Simulation summary

[DFT-PBEsol] SrMg2N2(11-20) surface (space group P-3m1), d_slab = 5.5 Å: ionization potential = 2.77 eV
[DFT-r2SCAN] Ta3W4 (space group R3), neutral point defect W_Ta, 35-atom host supercell, W-rich regime: formation energy = -0.31 eV